DFT results

Ac3AlS6 (space group Cmc21, no. 36) by r2SCAN+rVV10 => closest Al–S contact distance 2.26 angstrom, closest Ac–S contact distance 2.87 angstrom
KCuTeS3 (space group Cmcm) by DFT-r2SCAN => closest Cu–S contact distance 2.33 angstrom, closest Te–S contact distance 2.68 angstrom, closest K–S contact distance 3.19 angstrom
Sr2CaPuO6 (space group P21/c, no. 14) by r2SCAN+U => closest Pu–O contact distance 2.05 angstrom, closest Ca–O contact distance 2.32 angstrom, closest Sr–O contact distance 2.49 angstrom
CaPtCd2 (space group Pnma, no. 62) by DFT-r2SCAN => closest Pt–Cd contact distance 2.77 angstrom, closest Ca–Pt contact distance 2.96 angstrom
C2H10Br2N4OS2 (space group P2/c, no. 13) by r2SCAN+rVV10 => closest H–O contact distance 0.98 angstrom, closest H–N contact distance 1.02 angstrom, closest C–N contact distance 1.31 angstrom, closest C–S contact distance 1.78 angstrom, closest H–Br contact distance 2.27 angstrom
Zr4Ta2Al3C3 (space group C2/c, no. 15) by DFT-r2SCAN => closest Ta–C contact distance 2.17 angstrom, closest Zr–C contact distance 2.30 angstrom, dNN(Al–Al) 2.83 angstrom
Cu6CoF12 (space group P-1, no. 2) by r2SCAN+U => closest Cu–F contact distance 1.91 angstrom, closest Co–F contact distance 2.00 angstrom
CdInIBr4 (space group C2/m) by r2SCAN+rVV10 => closest In–Br contact distance 2.46 angstrom, closest Cd–Br contact distance 2.63 angstrom, closest Cd–I contact distance 2.79 angstrom
MnTaVO6 (space group P-31c) by r2SCAN+U => closest V–O contact distance 1.88 angstrom, closest Ta–O contact distance 1.98 angstrom, closest Mn–O contact distance 2.18 angstrom
Ca5CoO6 (space group C2/m, no. 12) by r2SCAN+U => closest Co–O contact distance 2.27 angstrom, closest Ca–O contact distance 2.33 angstrom
Zr6IrAs2 (space group P-62m, no. 189) by DFT-r2SCAN => closest Zr–Ir contact distance 2.66 angstrom, closest Zr–As contact distance 2.86 angstrom
Ba2SrMoO6 (space group I4/m, no. 87) by DFT-r2SCAN => closest Mo–O contact distance 1.92 angstrom, closest Sr–O contact distance 2.42 angstrom, closest Ba–O contact distance 2.75 angstrom
ScHf2Si2 (space group P4/mbm, no. 127) by DFT-r2SCAN => dNN(Si–Si) 2.46 angstrom, closest Hf–Si contact distance 2.75 angstrom, closest Sc–Si contact distance 2.78 angstrom
TiVC2 (space group R-3m, no. 166) by DFT-r2SCAN => closest V–C contact distance 2.09 angstrom, closest Ti–C contact distance 2.14 angstrom
YInAl2 (space group P4/mmm, no. 123) by DFT-r2SCAN => closest In–Al contact distance 3.08 angstrom, closest Y–Al contact distance 3.08 angstrom
Li3ZnNb4O12 (space group P1) by DFT-r2SCAN => closest Nb–O contact distance 1.88 angstrom, closest Zn–O contact distance 1.98 angstrom, closest Li–O contact distance 2.03 angstrom
RbSb (space group P21/c) by r2SCAN+rVV10 => dNN(Sb–Sb) 2.85 angstrom, closest Rb–Sb contact distance 3.65 angstrom
K2Na3InCl6 (space group C2/m, no. 12) by r2SCAN+rVV10 => closest Na–Cl contact distance 2.80 angstrom, closest K–Cl contact distance 3.08 angstrom, closest In–Cl contact distance 3.11 angstrom
Co5PdPt2 (space group I4/mmm, no. 139) by DFT-r2SCAN => dNN(Co–Co) 2.61 angstrom, closest Co–Pd contact distance 2.61 angstrom, closest Co–Pt contact distance 2.61 angstrom
NaAgCu2F8 (space group I-4, no. 82) by DFT-r2SCAN => closest Cu–F contact distance 1.76 angstrom, closest Ag–F contact distance 2.25 angstrom, closest Na–F contact distance 2.32 angstrom
arsenopyrite-type CoSb2 by DFT-r2SCAN => closest Co–Sb contact distance 2.50 angstrom
Ba2W2N5 (space group C2/m, no. 12) by DFT-r2SCAN => closest W–N contact distance 1.78 angstrom, closest Ba–N contact distance 2.69 angstrom
BaSrCa2Ni (space group P4/mmm) by DFT-r2SCAN => closest Ca–Ni contact distance 2.89 angstrom, closest Ba–Ni contact distance 3.01 angstrom, closest Ba–Sr contact distance 4.08 angstrom
NbPd2Cu2 (space group C2/m, no. 12) by DFT-r2SCAN => dNN(Cu–Cu) 2.63 angstrom, closest Nb–Pd contact distance 2.66 angstrom
Sr2Pt3ZnGe4 (space group P-4m2, no. 115) by DFT-r2SCAN => closest Pt–Ge contact distance 2.52 angstrom, closest Zn–Ge contact distance 2.58 angstrom, closest Sr–Ge contact distance 3.33 angstrom
DyCd2 (space group P6/mmm) by DFT-r2SCAN => dNN(Cd–Cd) 2.83 angstrom, closest Dy–Cd contact distance 3.32 angstrom
Ca4AuGa3 (space group Pmm2, no. 25) by DFT-r2SCAN => closest Au–Ga contact distance 2.64 angstrom, dNN(Ga–Ga) 2.68 angstrom, closest Ca–Au contact distance 3.14 angstrom, closest Ca–Ga contact distance 3.14 angstrom
Sc3PdC4 (space group Immm, no. 71) by DFT-r2SCAN => dNN(C–C) 1.44 angstrom, closest Pd–C contact distance 2.20 angstrom, closest Sc–C contact distance 2.32 angstrom
CoRh2PtAl4 (space group R-3m, no. 166) by DFT-r2SCAN => closest Co–Al contact distance 2.49 angstrom, closest Rh–Al contact distance 2.53 angstrom, closest Pt–Al contact distance 2.61 angstrom
SnVF5 (space group Immm) by r2SCAN+U => closest V–F contact distance 1.90 angstrom, closest Sn–F contact distance 2.31 angstrom
Ag3BrF5 (space group C2/m, no. 12) by DFT-r2SCAN => closest Ag–F contact distance 2.02 angstrom, closest Ag–Br contact distance 2.50 angstrom
Fe3Zn4 (space group P63/m, no. 176) by DFT-r2SCAN => dNN(Fe–Fe) 2.54 angstrom, closest Fe–Zn contact distance 2.58 angstrom, dNN(Zn–Zn) 2.58 angstrom